DFT (r2SCAN) run on monoclinic BaSeO3 (space group P2_1/m) finished: rms displacement at 298 K (Ba, a) = 0.092 Å, rms displacement at 298 K (Ba, b) = 0.102 Å, rms displacement at 298 K (Ba, c) = 0.103 Å, rms displacement at 298 K (Se, a) = 0.092 Å, rms displacement at 298 K (Se, b) = 0.101 Å, rms displacement at 298 K (Se, c) = 0.094 Å